Crystal; Symmetry; Method; Result
ZnBe2N2; Immm; BEEF-vdW; V/N 9 Å³/atom
tetragonal cesium cobalt oxide (Cs7Co7O16); P-4; r2SCAN+U; formation energy -1.3 eV atom⁻¹